Computed values

Q: What does PET-MAD-S 1.6 (machine-learned potential) give for CaIn<sub>2</sub>Ir (No. 63)?
A: The minimum optical phonon frequency ω<sub>min</sub> at the Γ point (imaginary modes negative) is 79.18 cm-1.

Q: What does HISS give for Ca2PtNi3 (R-3m)?
A: The minimum optical phonon frequency ω<sub>min</sub> at the Γ point (imaginary modes negative) is 111.8 cm-1.

Task: estimate the PET-OMat-S+D3(BJ) (machine-learned potential) result for C<sub>8</sub>H<sub>6</sub>F<sub>3</sub>NO (No. 2) (at 3 GPa).
Answer: minimum optical phonon frequency ω<sub>min</sub> at the Γ point (imaginary modes negative) 57.69 cm-1

Q: What does EAM (force field) give for Ti3Mo5 (P4/mmm)?
A: The minimum optical phonon frequency ω<sub>min</sub> at the Γ point (imaginary modes negative) is 87.51 cm-1.

Task: estimate the GGA-PBEsol result for ordered In<sub>0.5</sub>Al<sub>1.5</sub>O<sub>3</sub> (No. 12).
Answer: minimum optical phonon frequency ω<sub>min</sub> at the Γ point (imaginary modes negative) 125.2 cm-1, ε<sub>∞</sub> (isotropic average) 3.466 and n<sub>∞</sub> (orientational average) 1.862

Q: What does PET-MAD-S 1.6 (machine-learned potential) give for LiMg<sub>8</sub>Pd<sub>2</sub>Pt<sub>4</sub>Zn (No. 10)?
A: The minimum optical phonon frequency ω<sub>min</sub> at the Γ point (imaginary modes negative) is 45.56 cm-1.

Q: What does r²SCAN give for CrFe<sub>2</sub>MnZr<sub>2</sub> (No. 63) (remark: doubtful)?
A: The minimum optical phonon frequency ω<sub>min</sub> at the Γ point (imaginary modes negative) is 90.07 cm-1.

Q: What does PET-MAD-S 1.6 (machine-learned potential) give for As<sub>2</sub>MgSn (No. 8)?
A: The minimum optical phonon frequency ω<sub>min</sub> at the Γ point (imaginary modes negative) is 49.59 cm-1.